Computed values

| Formula | System | Functional | Remark | Result |
|---|---|---|---|---|
| Ir in place of one Si atom 0.6 Å below the Si-terminated C54-TiSi2(111) surface | axes a < b < c, Ir relaxes off the site | BEEF-vdW on rescaled rev-vdW-DF2 geometries | the same calculation in rev-vdW-DF2 missed its lab check on pure metals; the clean surface is partly reconstructed; metastable, as a structure with a displaced host atom lies lower | formation energy of substitutional Ir on the Si site (referenced to the elemental solids) 0.52 eV; E_seg (vs. equivalent site 4.4 Å deep, negative when this site is preferred) -0.06 eV |
| Ge in place of one Rh atom in the top plane of the stepped Rh(211) surface | - | rev-vdW-DF2 | this method missed its lab check on pure metals | formation energy of substitutional Ge on the Rh site (referenced to the elemental solids) -2.22 eV; E_seg (vs. equivalent site 4.5 Å deep, negative when this site is preferred) -1.69 eV |
| Si-doped stepped Ru(10-15) (one dopant atom on the Ru site 0.8 Å below the surface) | - | rev-vdW-DF2 | this method missed its lab check on pure metals | formation energy of substitutional Si on the Ru site (referenced to the elemental solids) -1.53 eV; E_seg (vs. equivalent site 3.9 Å deep, negative when this site is preferred) -1.14 eV |
| one Cl atom filling a single Si vacancy 2.5 Å beneath the Ni/Si-terminated (111) facet of NiSi | lattice parameters b < a < c | rev-vdW-DF2 | this method missed its lab check on pure metals | substitutional formation energy E_f (μ_Cl from gaseous HCl minus 1/2 H2, μ_Si from bulk solid Si) 2.97 eV; E_seg (vs. equivalent site 4.9 Å deep, negative when this site is preferred) 0.05 eV |
| one ruthenium atom incorporated substitutionally on the silicon sublattice of tetragonal MoSi2 at 2.3 Å below the Mo/Si-terminated (110) surface | - | rev-vdW-DF2 | this method missed its lab check on pure metals | formation energy of substitutional Ru on the Si site (referenced to the elemental solids) 2.33 eV; E_seg (vs. equivalent site 4.5 Å deep, negative when this site is preferred) -0.79 eV |
| Cl substituting for one Al atom at a depth of 2.1 Å in Al/Ru-terminated RuAl(110) | - | BEEF-vdW on rescaled rev-vdW-DF2 geometries | the same calculation in rev-vdW-DF2 missed its lab check on pure metals | substitutional formation energy E_f (μ_Cl from gaseous HCl minus 1/2 H2, μ_Al from bulk solid Al) 5.02 eV; E_seg (vs. equivalent site 4.2 Å deep, negative when this site is preferred) -0.13 eV |
| single Hf dopant replacing a host atom 1.2 Å under the Cu(110) surface | - | BEEF-vdW on rescaled rev-vdW-DF2 geometries | the same calculation in rev-vdW-DF2 missed its lab check on pure metals | formation energy of substitutional Hf on the Cu site (referenced to the elemental solids) 0.19 eV; E_seg (vs. equivalent site 3.7 Å deep, negative when this site is preferred) -0.17 eV |
| Ni-doped stepped Mo(321) (one dopant atom on the Mo site 4.0 Å below the surface) | - | RPBE on rescaled rev-vdW-DF2 geometries | the same calculation in rev-vdW-DF2 missed its lab check on pure metals | substitution energy relative to bulk Mo and ferromagnetic bulk Ni 0.80 eV |
| Sb in place of one Ir atom 4.4 Å below the Ir(111) surface | - | RPBE on rescaled rev-vdW-DF2 geometries | the same calculation in rev-vdW-DF2 missed its lab check on pure metals | ΔE_sub (Sb from SbH3(g) − 3/2 H2(g), Ir to Ir(s)) 0.32 eV |